{"formula": "VAl5", "sg": "P6322", "xc": "GGA-PBEsol", "density of states within about 0.4 eV of the Fermi level [states/eV per atom]": 0.629, "spin polarisation near the Fermi level [%]": -10.25, "shear modulus (Hill average) [GPa]": 69.32, "Young's modulus (Hill average) [GPa]": 171.9, "elastic constant C11 [GPa]": 188.8, "elastic constant C12 [GPa]": 62.97}
{"formula": "CsYZnTe3", "sg": "Cmcm", "case": "Ca atom occupying an Y lattice site (CaY), 1 out of 6", "xc": "MACE-MPA-0+D3(BJ) (machine-learned potential)", "substitution energy [eV]": 0.44}
{"formula": "Fr4ZnP2", "sg": "R-3m", "case": "neutral Zn vacancy, 28-atom cell", "xc": "HSE06", "net spin moment of the cell [μB]": 2}
{"formula": "rock-salt tantalum carbide", "case": "Bi atom occupying a Ta lattice site (BiTa), 1 out of 27", "xc": "r²SCAN", "lattice constant a [Å]": 4.487, "mean distance from the doped site to its 6 nearest neighbours [Å]": 2.334, "change in volume per atom [%]": 1.639}
{"formula": "Ba2CuO3", "sg": "Immm", "xc": "HSE12s", "density of states within about 0.4 eV of the Fermi level [states/eV per atom]": 0.101}
{"formula": "iron diboride", "sg": "P63/mmc", "case": "(10-10) surface plane, 9.6 Å thick film", "xc": "AM05", "net moment [μB per atom]": 0.08}
{"formula": "Cd2ZnSe3", "sg": "P3m1", "case": "(11-20) surface plane, 4.2 Å thick film", "xc": "r2SCAN+rVV10", "surface energy [J/m²]": 0.40}
{"formula": "Mg4Pd2Ag3", "sg": "P-3m1", "case": "(10-10) surface plane, 7.8 Å thick film", "xc": "GGA-PBEsol", "surface energy [J/m²]": 1.27}
{"formula": "Ga7P3AsSb3", "sg": "P1", "case": "neutral Ga monovacancy (VGa) (site 2 of 7), 42 atoms/cell", "xc": "GGA-PBEsol", "remark": "doubtful: it relaxed to a cell whose proportions differ from the given one's by over 8%", "computed gap between filled and empty levels [eV]": 0.000}
{"formula": "ordered TiIn0.5Ga0.5", "sg": "P4/mmm", "xc": "r²SCAN", "lattice constant a [Å]": 2.896, "lattice constant c [Å]": 8.194}
{"formula": "PtNi4", "sg": "I4/m", "xc": "PBEsol+SOC", "net moment [μB per atom]": 0.56}
{"formula": "BaZnGe3", "sg": "I4mm", "case": "(100) surface plane, 7.1 Å thick film", "xc": "PET-OMat-S (machine-learned potential)", "surface energy [J/m²]": 0.43}
{"formula": "HfZr2TiN4", "sg": "C2/m", "xc": "HSE06", "density of states within about 0.2 eV of the Fermi level [states/eV per atom]": 0.301}
{"formula": "Sc6CoTe2", "sg": "P-62m", "case": "neutral Co interstitial (Co_i), relative to the pure elements, supercell of 27 atoms", "xc": "GGA-PBEsol", "defect formation energy [eV]": 0.43}
{"formula": "Mg2Cu3Ge", "sg": "P63/mmc", "case": "Fe atom occupying a Cu lattice site (FeCu), 1 out of 18", "xc": "HSE06", "remark": "doubtful: it includes the strain energy of another functional's geometry", "substitution energy [eV]": 0.59}
{"formula": "BaWFeP2", "sg": "I-4m2", "xc": "r²SCAN", "computed band gap [eV]": 0.00}
{"formula": "Sr3Pd7Ag2", "sg": "C2/m", "xc": "LDA", "density of states within about 0.4 eV of the Fermi level [states/eV per atom]": 0.423}
{"formula": "NbMo2Se4Te2", "sg": "Cm", "xc": "r2SCAN+D3(BJ)", "density of states within about 0.2 eV of the Fermi level [states/eV per atom]": 0.500}
{"formula": "silver(II,III) oxide", "case": "(010) surface slab, thickness ~9 Å, S replacing the outermost O atoms", "xc": "BLYP", "density of states within about 0.2 eV of the Fermi level [states/eV per atom]": 0.385}
{"formula": "ZnV2O4", "sg": "I41/amd", "case": "Cd substituting for V, 1 in 8", "xc": "GGA-PBEsol", "remark": "not the ground state", "density of states within about 0.4 eV of the Fermi level [states/eV per atom]": 0.572, "spin polarisation near the Fermi level [%]": 81.28, "net spin moment of the cell [μB]": 12.98, "largest spin moment on one atom [μB]": 1.549}
{"formula": "Ta5Mo", "sg": "C2/m", "xc": "EAM (force field)", "shear modulus (Hill average) [GPa]": 73.27, "Young's modulus (Hill average) [GPa]": 196.0, "Poisson's ratio (Hill average)": 0.338, "longitudinal speed of sound in a polycrystal [km/s]": 4.353, "transverse speed of sound in a polycrystal [km/s]": 2.155, "elastic Debye temperature [K]": 277.1}
{"formula": "CaCd3Zn2N2As2", "sg": "Pm", "xc": "r²SCAN", "remark": "doubtful: the cell and its end members may not have kept one structure", "energy of mixing from Ca2ZnNAs and Cd2ZnNAs in the P21/m structure [meV/atom]": -21.97}
{"formula": "Yb2NbAsO8", "sg": "I-4m2", "xc": "r2SCAN0", "remark": "4f levels left out", "computed band gap [eV]": 7.10}
{"formula": "Be2CdSe3", "sg": "Fdd2", "case": "(010) surface plane, 5.8 Å thick film", "xc": "PBEsol+D3", "computed smallest direct gap [eV]": 2.300}